Computed values

PBE predicts that double perovskite Ca2FeReO6 has a magnetization M of 0.30 μB per atom. As measured, Ca2FeReO6 (P21/c) has a saturation moment per atom of 0.22 μB (double perovskite, 4.2 K, at 5 T).
r2SCAN predicts that PaAuSi (space group P-6m2, hexagonal) has a magnetization M of 0.00 μB per atom.
PBEsol gives Sm5MgBi3 (space group P63/mcm, hexagonal) (remark: 4f moments left out) a magnetization M of 0.00 μB per atom.
r2SCAN gives PaTaO5 (space group C2/c) a magnetization M of 0.00 μB per atom.
PBE predicts that Rb3YH6 (space group P21/c, monoclinic) has a magnetization M of 0.00 μB per atom.
r2SCAN predicts that Ti2BeAl4Si (space group P4/mmm, tetragonal) has a magnetization M of 0.00 μB per atom.
r2SCAN+rVV10 gives ordered In0.2Al0.8As (space group C2, monoclinic) a magnetization M of 0.00 μB per atom.
r2SCAN predicts that MnOsAl (space group P3m1, trigonal) has a magnetization M of 0.00 μB per atom.